Calculated properties

## tin diselenide (I-42d, #122)
r2SCAN+rVV10 results
5s orbital population per Sn atom (occupied states): 1.3
VBM-referenced center of mass of the occupied Sn 5s partial DOS: -7.92 eV
5p orbital population per Sn atom (occupied states): 2.1
4p orbital population per Se atom (occupied states): 4.4
VBM-referenced center of mass of the occupied Se 4p partial DOS: -2.06 eV

## SrGa2I6 (R3)
r2SCAN+rVV10 results
4s orbital population per Ga atom (occupied states): 1.1
VBM-referenced center of mass of the occupied Ga 4s partial DOS: -6.25 eV
4p orbital population per Ga atom (occupied states): 1.8
5p orbital population per I atom (occupied states): 5.3
VBM-referenced center of mass of the occupied I 5p partial DOS: -1.67 eV

## EuPb2S3 (P-3m1, #164)
r2SCAN+rVV10 results
6s orbital population per Pb atom (occupied states): 1.9
occupied Pb 6s band center relative to the Fermi level: -8.51 eV
6p orbital population per Pb atom (occupied states): 1.5
5d orbital population per Eu atom (occupied states): 1.4
4f orbital population per Eu atom (occupied states): 6.9
occupied Eu 4f band center relative to the Fermi level: -0.21 eV

## SnGa5In (P4/mmm, #123)
DFT (r2SCAN) results
4p orbital population per Ga atom (occupied states): 1.8
occupied Ga 4p band center relative to the Fermi level: -3.95 eV
5s orbital population per Sn atom (occupied states): 1.4
occupied Sn 5s band center relative to the Fermi level: -6.64 eV
5p orbital population per Sn atom (occupied states): 2.3
occupied Sn 5p band center relative to the Fermi level: -3.35 eV

## In2Ag4La3 (C2/m, #12)
DFT (r2SCAN) results
5d orbital population per La atom (occupied states): 2.2
occupied La 5d band center relative to the Fermi level: -1.96 eV
4f orbital population per La atom (occupied states): 0.2
occupied La 4f band center relative to the Fermi level: -1.37 eV
4d orbital population per Ag atom (occupied states): 9.7
occupied Ag 4d band center relative to the Fermi level: -4.96 eV

## CuPtIrMg3Y3 (P-6, #174)
DFT (r2SCAN) results
4d orbital population per Y atom (occupied states): 2.3
occupied Y 4d band center relative to the Fermi level: -2.32 eV
5d orbital population per Ir atom (occupied states): 8.3
occupied Ir 5d band center relative to the Fermi level: -2.53 eV
5d orbital population per Pt atom (occupied states): 9.2
occupied Pt 5d band center relative to the Fermi level: -3.47 eV

## Rh2MgLa2 (P4/mbm, #127)
DFT (r2SCAN) results
5d orbital population per La atom (occupied states): 2.3
occupied La 5d band center relative to the Fermi level: -2.17 eV
4f orbital population per La atom (occupied states): 0.2
occupied La 4f band center relative to the Fermi level: -1.59 eV
4d orbital population per Rh atom (occupied states): 8.5
occupied Rh 4d band center relative to the Fermi level: -2.04 eV

## CrPrTeO6 (P-31c, #163)
r2SCAN+U results
5p orbital population per Te atom (occupied states): 1.2
VBM-referenced center of mass of the occupied Te 5p partial DOS: -6.05 eV
2p orbital population per O atom (occupied states): 5.0
VBM-referenced center of mass of the occupied O 2p partial DOS: -3.15 eV

## LaFeNi3Cu (P-6m2)
DFT (r2SCAN) results
3d orbital population per Ni atom (occupied states): 8.8
occupied Ni 3d band center relative to the Fermi level: -1.97 eV
3d orbital population per Cu atom (occupied states): 9.7
occupied Cu 3d band center relative to the Fermi level: -3.29 eV

## AlSe2 (C2/m, #12)
r2SCAN+rVV10 results
3p orbital population per Al atom (occupied states): 1.7
4p orbital population per Se atom (occupied states): 4.4
VBM-referenced center of mass of the occupied Se 4p partial DOS: -3.01 eV

## Co4ZrHf2As4 (Pm, #6)
DFT (r2SCAN) results
5d orbital population per Hf atom (occupied states): 3.2
occupied Hf 5d band center relative to the Fermi level: -3.15 eV
4d orbital population per Zr atom (occupied states): 3.2
occupied Zr 4d band center relative to the Fermi level: -2.95 eV
3d orbital population per Co atom (occupied states): 7.9
occupied Co 3d band center relative to the Fermi level: -2.05 eV

## C14H4N2O8Zn2 (P42/mnm, #136)
r2SCAN+rVV10 results
2p orbital population per N atom (occupied states): 3.6
VBM-referenced center of mass of the occupied N 2p partial DOS: -4.60 eV
1s orbital population per H atom (occupied states): 0.7
VBM-referenced center of mass of the occupied H 1s partial DOS: -6.02 eV

## Ga2Ir2MgSc (P-3m1, #164)
DFT (r2SCAN) results
4p orbital population per Ga atom (occupied states): 2.4
occupied Ga 4p band center relative to the Fermi level: -3.80 eV

## tetrafluoroammonium tetrafluoroborate (Pbcm, #57)
r2SCAN+rVV10 results
2p orbital population per B atom (occupied states): 0.8
VBM-referenced center of mass of the occupied B 2p partial DOS: -3.81 eV
2p orbital population per N atom (occupied states): 1.6
VBM-referenced center of mass of the occupied N 2p partial DOS: -11.60 eV
2p orbital population per F atom (occupied states): 5.2
VBM-referenced center of mass of the occupied F 2p partial DOS: -3.66 eV

## Zn2AgCu (I-4m2, #119)
DFT (r2SCAN) results
3d orbital population per Cu atom (occupied states): 9.8
occupied Cu 3d band center relative to the Fermi level: -3.06 eV
4d orbital population per Ag atom (occupied states): 9.8
occupied Ag 4d band center relative to the Fermi level: -5.61 eV
3d orbital population per Zn atom (occupied states): 10
occupied Zn 3d band center relative to the Fermi level: -7.76 eV

## ZnAuCu (I4mm, #107)
DFT (r2SCAN) results
3d orbital population per Cu atom (occupied states): 9.8
occupied Cu 3d band center relative to the Fermi level: -2.94 eV
5d orbital population per Au atom (occupied states): 9.8
occupied Au 5d band center relative to the Fermi level: -5.04 eV
3d orbital population per Zn atom (occupied states): 10
occupied Zn 3d band center relative to the Fermi level: -7.77 eV

## Pt4Sc5Ge6 (Immm, #71)
DFT (r2SCAN) results
3d orbital population per Sc atom (occupied states): 1.9
occupied Sc 3d band center relative to the Fermi level: -2.32 eV
5d orbital population per Pt atom (occupied states): 9.0
occupied Pt 5d band center relative to the Fermi level: -4.03 eV
4s orbital population per Ge atom (occupied states): 1.4
occupied Ge 4s band center relative to the Fermi level: -9.65 eV

## dufrénoysite (Pb2As2S5)
DFT (r2SCAN) results
6s orbital population per Pb atom (occupied states): 1.9
VBM-referenced center of mass of the occupied Pb 6s partial DOS: -6.85 eV
6p orbital population per Pb atom (occupied states): 1.5
4s orbital population per As atom (occupied states): 1.8
VBM-referenced center of mass of the occupied As 4s partial DOS: -10.25 eV
4p orbital population per As atom (occupied states): 2.7

## PaK3Se4 (Cmmm, #65)
r2SCAN+rVV10 results
3p orbital population per K atom (occupied states): 6.0
VBM-referenced center of mass of the occupied K 3p partial DOS: -13.10 eV
6d orbital population per Pa atom (occupied states): 2.7
5f orbital population per Pa atom (occupied states): 1.7
VBM-referenced center of mass of the occupied Pa 5f partial DOS: -0.99 eV
4p orbital population per Se atom (occupied states): 4.7

## YBa2F7 (C2/c, #15)
DFT (r2SCAN) results
5p orbital population per Ba atom (occupied states): 5.9
VBM-referenced center of mass of the occupied Ba 5p partial DOS: -8.69 eV
4d orbital population per Y atom (occupied states): 0.9
VBM-referenced center of mass of the occupied Y 4d partial DOS: -2.15 eV
2p orbital population per F atom (occupied states): 5.7
VBM-referenced center of mass of the occupied F 2p partial DOS: -1.34 eV

## PaNiNaSe3 (Cmcm, #63)
DFT (r2SCAN) results
3d orbital population per Ni atom (occupied states): 8.9
VBM-referenced center of mass of the occupied Ni 3d partial DOS: -1.23 eV
6d orbital population per Pa atom (occupied states): 2.9
5f orbital population per Pa atom (occupied states): 1.7
VBM-referenced center of mass of the occupied Pa 5f partial DOS: -1.63 eV
4p orbital population per Se atom (occupied states): 4.5

## In8CuLa2 (P4/mmm, #123)
DFT (r2SCAN) results
5d orbital population per La atom (occupied states): 2.5
occupied La 5d band center relative to the Fermi level: -2.27 eV
4f orbital population per La atom (occupied states): 0.1
occupied La 4f band center relative to the Fermi level: -1.18 eV
3d orbital population per Cu atom (occupied states): 9.7
occupied Cu 3d band center relative to the Fermi level: -3.44 eV

## Co2MgGe2 (I4/mmm, #139)
DFT (r2SCAN) results
3d orbital population per Co atom (occupied states): 8.1
occupied Co 3d band center relative to the Fermi level: -1.81 eV
4s orbital population per Ge atom (occupied states): 1.5
occupied Ge 4s band center relative to the Fermi level: -9.47 eV
4p orbital population per Ge atom (occupied states): 3.3
occupied Ge 4p band center relative to the Fermi level: -3.91 eV

## Rb2Pb2BiSb (P3m1)
r2SCAN+rVV10 results
6s orbital population per Bi atom (occupied states): 1.7
VBM-referenced center of mass of the occupied Bi 6s partial DOS: -10.52 eV
6p orbital population per Bi atom (occupied states): 3.6
VBM-referenced center of mass of the occupied Bi 6p partial DOS: -1.85 eV
5s orbital population per Sb atom (occupied states): 1.7
VBM-referenced center of mass of the occupied Sb 5s partial DOS: -8.84 eV